Task: estimate the MACE-MPA-0 (machine-learned potential) result for Nb₄ZnC₂As [#187] (-0.75% isotropic strain within the (0001) plane).
Answer: energy relative to the unstrained structure 1.305 meV per atom and mean in-plane stress σ_∥ (positive = tensile) -1.914 GPa

Q: What does GW (G₀W₀@PBE) give for Cs₂PdS₂ [#36] (-1.2% isotropic strain within the (100) plane)?
A: The calculated lowest direct bandgap is 2.454 eV.

Task: estimate the r2SCAN-L result for Ba₄Pd₂Au [#166] (at the lattice parameters of Ca₄Pd₂Au).
Answer: density of states N(E) averaged over approximately E_F ± 0.2 eV 0.352 states/eV per atom

Task: estimate the r2SCAN+rVV10 result for Mo2NiCo [P4/mmm] (remark: doubtful).
Answer: atomic volume 13 Å³/atom

Q: What does LDA give for ZrTiO₄ [#119] (remark: doubtful: it includes the strain energy of another functional's geometry)?
A: The formation energy from the elements is -3.6 eV atom⁻¹.
Experiment gives ZrTiO4 (Pbcn) a formation enthalpy of -2024.1 kJ/mol (298 K).

Q: What does HSE06 give for LaRh2Si2 [I4/mmm]?
A: The atomic volume is 17 Å³/atom.

Q: What does PET-MAD-S 1.6 (machine-learned potential) give for Sc₄GeSe₃ [#13] (-3% isotropic strain within the (001) plane)?
A: The energy relative to the unstrained structure is 16.47 meV per atom and the mean in-plane stress σ_∥ (positive = tensile) is -4.224 GPa.

Task: estimate the PBEsol result for BaAg₂GeSi [#107].
Answer: atomic volume 21 Å³/atom

Task: estimate the r²SCAN result for Mg₄Pt₃Al [#123].
Answer: crystallographic density D_x 9.160 g cm⁻³, ⟨d_NN⟩ 2.754 Å, unit cell dimension a 4.136 Å, lattice parameter c 7.519 Å and mean distance between the aluminum site and the 12 closest atoms 2.895 Å

Q: What does r²SCAN give for Ga3AlPAs3 [P3m1] (+1% biaxial strain in the (10-10) plane)?
A: The lattice parameter c is 13.18 Å, the crystallographic density D_x is 4.546 g cm⁻³, the ⟨d_NN⟩ is 2.423 Å, the shortest P–neighbor distance in the first coordination shell is 2.389 Å, the distance from P to its farthest first-shell neighbor is 2.419 Å and the strain perpendicular to the (101̄0) plane is -0.529 %.

Task: estimate the optB88-vdW result for V₅Se₂ [#139] (remark: doubtful: it includes the strain energy of another functional's geometry).
Answer: formation energy from the elements -0.4 eV atom⁻¹

Q: What does vdW-DF-cx give for V₄MoGe₃ [#140]?
A: The calculated band-gap energy is 0.0 eV.